First-principles data

| formula | space group | case | theory | remark | result |
|---|---|---|---|---|---|
| SrCaSnGeSe4 | P1 | - | r2SCAN+rVV10 | doubtful: the cells may differ in a second way, such as a distortion that only some of them made, so their differences needn't come from the stated change | theoretical band gap Eg 1.7 eV |
| ScF3 | Pm-3m | -2% uniaxial strain along [110] | MACE-MPA-0 (machine-learned potential) | - | E_strain 1.441 meV per atom; σ (uniaxial, tension positive) -1.349 GPa |
| Li3MgTl4 | P-4m2 | - | PET-OMAD-S (machine-learned potential) | - | minimum optical phonon frequency ω_min at the Γ point (imaginary modes negative) -40.73 cm⁻¹ |
| Al7PBi2Sb4 | R3m | - | AK13 | - | theoretical band gap Eg 0.6 eV |